| crystal | space group | functional | first-order pressure coefficient of the electronic gap [meV/GPa] | calculated volumetric deformation potential of the energy gap [eV] | calculated direct band gap deformation potential ∂Eg,dir/∂ln V [eV] | inverse volume compressibility [GPa] |
|---|---|---|---|---|---|---|
| BaZn(CO3)F2 | P63/m | r²SCAN | 64.8 | -4.28 | -4.03 | 66.0 |
| orthorhombic strontium tin telluride (SrSn₂Te₃) | #71 | r²SCAN+rVV10 | -57.9 | 2.46 | 2.55 | 42.4 |
| C8H15AlN4O8P2 | P-1 | r²SCAN+rVV10 | -21.4 | 0.44 | 0.42 | 20.6 |
| orthorhombic yttrium(III) telluride (Y₂Te₃) | #70 | r²SCAN+rVV10 | -126 | 4.44 | 4.63 | 35.2 |